DFT results

Crystal & Space group & System & Method & Remark & Result \\
\hline
rhombohedral Ga2SbSe & R-3m, #166 & - & DFT-r2SCAN & without LO-TO splitting & ω_max(Γ) 155 cm⁻¹ \\
cubic magnesium sulfide MgS2 & Pa-3, #205 & - & HSE06+BSE & - & electron–hole binding energy of the lowest direct excitonic state 0.615 eV; EX (lowest bright state) 3.188 eV; BSE refractive index at 589 nm 2.439 \\
triclinic C2ClNO & P-1, #2 & - & vdW-DF-cx & - & computed direct band gap 2.956 eV \\
TiMoSi2C4 & P3m1 & at 12 GPa & r2SCAN+SOC & - & density of states within about 0.2 eV of the Fermi energy 0.218 states/eV per atom \\
monoclinic VFe intermetallic & P2_1/m, #11 & - & r2SCAN+SOC & not the ground state; doubtful & computed energy gap 0.00 eV \\
orthorhombic niobium molybdenum silicide NbMo2Si6 & C222, #21 & -2% (001) biaxial strain & DFT-r2SCAN & - & average volume per atom 13.3 Å^3/atom \\
tetragonal MgAl2GeN4 & I-42m, #121 & - & PET-OMAD-S (machine-learned potential) & - & formation energy -1.07 eV per atom \\
tetragonal CuAgCdGeTe4 & I-4, #82 & - & r2SCAN+D3(BJ)-ATM+SOC & - & computed energy gap 0.00 eV \\
tetragonal Ru2CuAl3 intermetallic & P4/mmm, #123 & - & DFT-HSE06 & - & density of states within about 0.4 eV of the Fermi energy 0.206 states/eV per atom \\
ScAgS2 & P3m1 & - & DFT-HSE06 & - & Debye temperature (elastic) 284.0 K \\
double perovskite Sr2AlTaO6 & Fm-3m & - & WC & - & formation energy -3.16 eV per atom \\
orthorhombic francium cesium iodide FrCs3I4 & Cmmm, #65 & keeping the FrCs3Br4 lattice & HSEsol & - & computed energy gap 4.91 eV \\
SbP3O4F4 & P1 & - & r2SCAN+D4 & - & formation energy -2.01 eV per atom \\
triclinic manganese tin fluoride MnSnF6 & P-1, #2 & - & DFT-r2SCAN & not the ground state; without LO-TO splitting & ω_max(Γ) 589 cm⁻¹ \\
hexagonal Ti2Sn intermetallic & P6_3/mmc, #194 & - & DFT-PBEsol & - & formation energy -0.41 eV per atom \\
W2GeC & P63/mmc & - & PET-OMat-S (machine-learned potential) & - & elastic constant C44 98.37 GPa; νH 0.347; polycrystalline longitudinal elastic wave velocity vl 4.924 km/s; polycrystalline transverse sound velocity 2.382 km/s; Debye temperature (elastic) 334.3 K \\